Formula; Symmetry; Method; Result
Br6 Pu1 Y1; C2, No. 5; r2SCAN+rVV10; "intralayer electron effective mass 46 m_e; electron density-of-states effective mass 16 m_e; effective density of states at the conduction band edge at room temperature 1.6e+21 cm^-3; energy separation to the next conduction band of the same spin 0.05 eV; valence band DOS mass 26 m_e; effective valence band density of states (300 K) 3.3e+21 cm^-3"
Dy1 Gd1 I2 Se2; Pmm2, No. 25; r2SCAN+rVV10; "intralayer electron effective mass 3.5 m_e; electron density-of-states effective mass 6.9 m_e; effective density of states at the conduction band edge at room temperature 4.6e+20 cm^-3; energy separation to the next conduction band of the same spin 0.00 eV; m_h* 0.92 m_e; intralayer hole effective mass 0.90 m_e"
ordered ZrSe1.5S0.5; Pmn21, No. 31; r2SCAN+rVV10; "intralayer electron effective mass 0.54 m_e; electron density-of-states effective mass 2.5 m_e; effective density of states at the conduction band edge at room temperature 1e+20 cm^-3; splitting between the lowest and second-lowest conduction bands 0.00 eV; m_h* 0.49 m_e; intralayer hole effective mass 0.44 m_e"
C6H6BrClKNO3S; P21/c, No. 14; r2SCAN+rVV10; "intralayer electron effective mass 2.5 m_e; electron density-of-states effective mass 3.3 m_e; effective density of states at the conduction band edge at room temperature 1.5e+20 cm^-3; splitting between the lowest and second-lowest conduction bands 0.02 eV; valence band DOS mass 22 m_e; effective valence band density of states (300 K) 2.5e+21 cm^-3"